DFT results

Within r²SCAN, LaVMn2 (space group P2_1/c) is found to have a largest atomic moment of 3.81 μB, a magnetisation of 0.00 T and a size of the spin polarisation at Fermi level of 0.00 %.

Within r²SCAN, Co2Zr2TaN5 (space group C2/m) is found to have a largest atomic moment of 1.91 μB, a magnetisation of 0.00 T and a lead of parallel spins over the best other order of -70 meV per magnetic atom.

Sr3NiZn2Sb4 (space group R-3m) was studied in r²SCAN (remark: the magnetic order is undecided), where its largest atomic moment equals 0.10 μB, its magnetisation equals 0.05 T and its size of the spin polarisation at Fermi level equals 1 %.

Within r²SCAN, GdIn3O6 (space group R3) (remark: the magnetic order is undecided) is found to have a largest atomic moment of 6.84 μB, a magnetisation of 0.61 T and a lead of parallel spins over the best other order of 0.0 meV per magnetic atom.

Within r²SCAN, Sr6Ge (space group P-31m) (remark: the magnetic order is undecided) is found to have a largest atomic moment of 0.20 μB, a magnetisation of 0.06 T and a size of the spin polarisation at Fermi level of 46 %.

Within r²SCAN+rVV10, lacunar spinel GeV4S8 (remark: the magnetic order is undecided) is found to have a largest atomic moment of 1.33 μB and a magnetisation of 0.00 T. In the lab, it shows an ordered moment of 0.5 μB (for V, neutron diffraction).

Within r²SCAN+rVV10, CrSn3P4 (space group P4/mmm) is found to have a largest atomic moment of 3.27 μB, a magnetisation of 0.00 T, a size of the spin polarisation at Fermi level of 0.00 % and a lead of parallel spins over the best other order of -17 meV per magnetic atom.

Within r²SCAN+U+rVV10, TiTa2O6 (space group P42/mnm) is found to have a largest atomic moment of 1.12 μB, a magnetisation of 0.00 T and a lead of parallel spins over the best other order of -15 meV per magnetic atom.